{"compound": "AlCu2Ag2", "space_group": "I4mm", "system": "(110) surface, d_slab = 6.3 Å", "method": "PBE+D4", "work function [eV]": 4.57}
{"compound": "Hf", "system": "(10-10) surface slab, approx. thickness 11 Å, Sc instead of the outermost Hf", "method": "GGA-PBEsol", "work function [eV]": 2.58}
{"compound": "GaLi2", "system": "(010) surface slab, approx. thickness 9 Å, Cd instead of the outermost Li", "method": "GGA-PBEsol", "average nearest-neighbor distance ⟨dNN⟩ [angstrom]": 2.681, "thickness t measured between outermost atomic centres [angstrom]": 8.410, "substituent–host NN distance in the slab [angstrom]": 2.807}
{"compound": "ZrHfN2", "space_group": "Pmmn", "method": "GGA-PBE", "near-Fermi-level density of states (DOS, window half-width ≈ 0.2 eV) [states/eV per atom]": 0.262}